First-principles data

reaction Mo((CH3)3CN)2(C2H5)Cl* + H* → Mo((CH3)3CN)2Cl* + C2H6* on Mo(110); r²SCAN+rVV10//rev-vdW-DF2 (remark: the same calculation in rev-vdW-DF2 missed its lab check; a bond is so stretched that an adsorbate may be little more than its pieces; the barrier may be far too high, as the path may not begin at the reactant's lowest pose); energy barrier measured from the isolated adsorbed reactants: 1.16 eV
the reaction CHCHCCH* + O* → CHCCHC* + OH* on Ru(10-11); r²SCAN+rVV10//rev-vdW-DF2 (remark: the same calculation in rev-vdW-DF2 missed its lab check); energy barrier measured from the isolated adsorbed reactants: 1.49 eV